With r²SCAN with HSE06's shift, we obtain for amorphous Si0.5La0.33B0.17O1.75 (remark: a learned potential made the glass) a refractive index (633 nm) of 1.703.